Computed values

| formula | system | theory | remark | result |
|---|---|---|---|---|
| rutile TiO<sub>2</sub> codoped with 1 Sc_Ti and 1 Cl_O per 8 f.u. | minimum-energy configuration among those examined, no residual stress, sp. gr. Cm | DD-PBE0 on r2SCAN+rVV10 geometries | not checked against measurements | theoretical band gap E<sub>g</sub> 3.36 eV |
| polar orthorhombic (Pca21) HfO2 with uncompensated vacancies on 1.56% of the O sites | stress-free, Hf32O63 cell, uniform polarization reversal with oxygen crossing the cation planes, through Pbcm | HSE06 on r2SCAN+rVV10 geometries | - | theoretical band gap E<sub>g</sub> (at the transition state) 3.14 eV |
| polar orthorhombic (Pca2_1) ZrO<sub>2</sub>, Ge on 3.12% of cation sites, uncompensated O vacancies on 3.12% of O sites | relaxed lattice parameters and positions (zero stress), one Zr<sub>31</sub>GeO<sub>62</sub> SQS, no configurational averaging | GGA-PBEsol | not checked against measurements | theoretical band gap E<sub>g</sub> (counting any defect levels) 1.80 eV |
| wurtzite AlN containing 8.33 at.% scandium relative to total cations | (0001)-oriented film at +3% biaxial strain, single Al<sub>44</sub>Sc<sub>4</sub>N<sub>48</sub> special quasirandom structure | GGA-PBEsol | the same calculation in HSE06 missed its lab check | theoretical band gap E<sub>g</sub> (counting any defect levels) 3.41 eV |
| wurtzite-phase GaN in which phosphorus occupies 4.17% of the anion positions | no applied stress or strain, modeled with a Ga<sub>48</sub>P<sub>2</sub>N<sub>46</sub> cell | HSE | this method missed its lab check | theoretical band gap E<sub>g</sub> (counting any defect levels) 2.79 eV |
| rs-Al<sub>0.75</sub>Sc<sub>0.25</sub>N doped with 4.17 cation% Zn and 4.17 anion% O | relaxed lattice parameters and positions (zero stress), one Al<sub>34</sub>Sc<sub>12</sub>Zn<sub>2</sub>N<sub>46</sub>O<sub>2</sub> SQS, no configurational averaging | GGA-PBEsol | the same calculation in HSE06 missed its lab check | theoretical band gap E<sub>g</sub> (counting any defect levels) 1.67 eV |
| Ruddlesden-Popper Sr5Ti4O13 | (001) film at +2% biaxial strain, space group Cmc21 | DD-PBE0 on r2SCAN+rVV10 geometries | not checked against measurements | theoretical band gap E<sub>g</sub> 3.68 eV |
| rocksalt-structured GaN with substitutional In at a cation fraction of 33.3% | relaxed lattice parameters and positions (zero stress), one Ga<sub>32</sub>In<sub>16</sub>N<sub>48</sub> SQS, no configurational averaging | HSE06 on r2SCAN+rVV10 geometries | this method missed its lab check | theoretical band gap E<sub>g</sub> (counting any defect levels) 2.10 eV |
| perovskite SrTiO3 with 1 La for Sr and 1 Al for Ti in 4 formula units | lowest arrangement found, (110) film clamped to the lattice of SrRuO3, space group P1 | HSE06 on r2SCAN+rVV10 geometries | not checked against measurements; for one orientation of the dopants; its symmetry isn't settled | theoretical band gap E<sub>g</sub> 3.46 eV |
| (Zn, Ti)-codoped w-GaN with Zn on 8.33% and Ti on 8.33% of cation sites | (0001)-oriented film at +2% biaxial strain, single Ga<sub>40</sub>Zn<sub>4</sub>Ti<sub>4</sub>N<sub>48</sub> special quasirandom structure | LDA | the same calculation in HSE06 missed its lab check | theoretical band gap E<sub>g</sub> (counting any defect levels) 1.63 eV |
| Hf<sub>0.5</sub>Zr<sub>0.5</sub>O<sub>2</sub>:Dy (Pca2₁, 18.8% cation-site substitution, 4.69% of O sites vacant for charge balance) | relaxed lattice parameters and positions (zero stress), one Hf<sub>13</sub>Zr<sub>13</sub>Dy<sub>6</sub>O<sub>61</sub> SQS, no configurational averaging | HSE06 on r2SCAN+rVV10 geometries | not checked against measurements; the polar phase is strongly distorted; a more distorted form of the stress-free polar phase is lower; 4f levels left out | theoretical band gap E<sub>g</sub> (counting any defect levels) 5.30 eV |
| orthorhombic Pca2₁ Hf<sub>0.5</sub>Zr<sub>0.5</sub>O<sub>2</sub> | (001)-oriented film at -2% biaxial strain, single Hf<sub>16</sub>Zr<sub>16</sub>O<sub>64</sub> special quasirandom structure | LDA | not checked against measurements | theoretical band gap E<sub>g</sub> 4.03 eV |